1. interstitial hydrogen near the interface of SiO2 with Si0.75Ge0.25(001) pseudomorphically strained to Si, on the a-SiO2 side, 2.0 Å from interface 2, bonds: 1 O at charge +1, 1 H at charge -1: TASK (remark: one site in one model; a metastable level in HSE06; the defect moves or rebonds away from this site; the same calculation in HSE06 missed its lab check) ε(+1/0) − E_VBM, Si0.75Ge0.25 0.03 eV
2. H interstitial at the interface of coherently strained Si0.75Ge0.25 on Si(001), depth 8.3 Å in Si0.75Ge0.25 (interface 1), 2-fold Si coordination for q = +1, 1-fold for q = -1: HISS (remark: one site in one model; the same calculation in HSE06 missed its lab check) ε(+1/-1) − E_VBM, Si0.75Ge0.25 0.71 eV
3. C on Si's site with added H near the interface of HfO2/SiO2 on Si0.75Ge0.25(001) strained to Si, Si0.75Ge0.25 side, 3.1 Å from interface 1, i.e. the upper (001) face of Si0.75Ge0.25 meeting SiO2: HSE06 (remark: one site in one model; this method missed its lab check) ε(0/-1) − E_VBM, Si0.75Ge0.25 0.69 eV